According to DFT-HSE06, H_i in the interface region of Al<sub>2</sub>O<sub>3</sub> on As-terminated GaAs(001) (1.0 Å into the GaAs from interface 2, the lower As-terminated (001) face of GaAs against Al2O3, bonded to 1 As at charge +1, bonded to 1 As at charge -1) (remark: one site in one model; a metastable level; this method missed its lab check; includes rebonding) has an ε<sub>vert</sub>(0→-1) − E<sub>VBM</sub>(GaAs) of 1.45 eV, a structural relaxation energy after vertical charging, q = 0 to q = -1 of 0.90 eV and a ΔQ between the relaxed geometries of charge states 0 and -1 of 7.0 amu^½ Å.